Computed values

At the DFT-HSE06 level, substitutional lithium on the hafnium site (Li_Hf) in monoclinic HfO2 (most favourable atomic arrangement for each defect charge) (remark: not checked against measurements) shows a formation energy relative to the unstrained crystal at -1.5% hydrostatic volume strain, charge -1, Fermi energy at the valence band edge of 41 meV, a formation energy relative to the unstrained crystal at +1.5% hydrostatic volume strain, charge -1, Fermi energy at the valence band edge of -7 meV, a ΔE_form (-2% biaxial strain, (001) plane, q = -1, EF at VBM) of 10 meV, a ΔE_form (+2% biaxial strain, (001) plane, q = -1, EF at VBM) of -119 meV, a change in defect formation energy at -1% strain under uniaxial stress along [100], charge state -1, Fermi level at the VBM of 83 meV and a change in defect formation energy at +1% strain under uniaxial stress along [100], charge state -1, Fermi level at the VBM of -82 meV.